First-principles data

- Cs3SnGe2Cl9 [P-3m1]: r2SCAN+rVV10 formation enthalpy -1.6 eV per atom
- Cu3Ag [C2/m]: DFT-r2SCAN formation enthalpy 0.1 eV per atom
- Li2AmN2 [P-3m1]: DFT-r2SCAN formation enthalpy -0.9 eV per atom
- VNi6Zn5 [Cmmm]: DFT-r2SCAN formation enthalpy -0.2 eV per atom
- SrPdGa11 [C2/m]: DFT-r2SCAN formation enthalpy -0.2 eV per atom
- CsC2N5 [C2/c]: DFT-r2SCAN formation enthalpy 0.1 eV per atom
- barium monogermanide (BaGe) [I4_1/amd]: DFT-r2SCAN formation enthalpy -0.7 eV per atom
- Ni2O(SO4) [I4_1/amd]: r2SCAN+U formation enthalpy -1.4 eV per atom
- Ag4InAl2 [P3m1]: DFT-r2SCAN formation enthalpy 0.0 eV per atom
- Cs2HgMnBr6 [Fm-3m]: r2SCAN+U+rVV10 formation enthalpy -1.4 eV per atom
- LaAg3Al2 [Cmcm]: DFT-r2SCAN formation enthalpy -0.3 eV per atom
- K2CuH3 [Cmce]: DFT-r2SCAN formation enthalpy -0.2 eV per atom